Computed values

Mn$_{7}$Cl$_{12}$ in R$\bar{3}$m by r2SCAN+U+rVV10 -> volume 22.7 Å³/atom
PbSb2O6-type SrSb$_{2}$O$_{6}$ in P$\bar{3}$1m by PBEsol, Reuss's bound at 300 K -> Reuss bulk modulus at 300 K by PBEsol 83 GPa
Na$_{2}$MnTeO$_{6}$ in R3 by r²SCAN -> density 4.51 g/cm³, energy above competing phases 9 meV/atom, cohesive energy 4.22 eV/atom
Cs4BSe2I3 in P4/mmm by HSE -> calculated band gap 4.09 eV